DFT results

hydrogen-terminated 4H-SiC(0001) surface, neutral Sn atom on Si's site, surface supercell of 0.98 nm²
functional: r²SCAN+rVV10
remark: this method missed its lab check
segregation energy from the fifth atomic layer to the top atomic layer (negative if favourable): -0.64 eV
ΔE_seg from the 5th to the 3rd atomic layer (negative favours segregation): -0.16 eV

(0001) face of 4H-SiC terminated by hydrogen, neutral As atom on Si's site, simulation cell of area 0.98 nm²
functional: HSE06-D3(BJ)//r²SCAN+rVV10
remark: r2SCAN+rVV10 missed its lab check; a state is metallic, and so sensitive to the k-mesh; its electronic state is in doubt
segregation energy from the fifth atomic layer to the top atomic layer (negative if favourable): -0.21 eV
segregation energy from the fifth atomic layer to the third atomic layer (negative if favourable): 0.02 eV
segregation energy from the fifth atomic layer to the top atomic layer, with that site's H gone to the gas as ½ H2 (negative if favourable): -2.20 eV

(0001̄) face of 4H-SiC terminated by hydrogen, neutral O atom on C's site, simulation cell of area 0.98 nm²
functional: r²SCAN+rVV10
remark: this method missed its lab check; includes a rearrangement of the surface; other bonds change too
segregation energy from the fifth atomic layer to the top atomic layer (negative if favourable): -1.95 eV

bare GaAs(111)A-(2×2), neutral In atom on Ga's site, surface supercell of 1.66 nm²
functional: r²SCAN+rVV10
remark: this method missed its lab check
segregation energy from the fifth atomic layer to the top atomic layer (negative if favourable): -0.14 eV
ΔE_seg from the 5th to the 3rd atomic layer (negative favours segregation): -0.11 eV

hydrogen-terminated 4H-SiC(0001) surface, neutral P atom on Si's site, surface supercell of 0.98 nm²
functional: RPBE//r²SCAN+rVV10
remark: r2SCAN+rVV10 missed its lab check
segregation energy from the fifth atomic layer to the top atomic layer (negative if favourable): -0.26 eV
ΔE_seg from the 5th to the 3rd atomic layer (negative favours segregation): -0.06 eV
segregation energy from the fifth atomic layer to the top atomic layer, with that site's H gone to the gas as ½ H2 (negative if favourable): -1.30 eV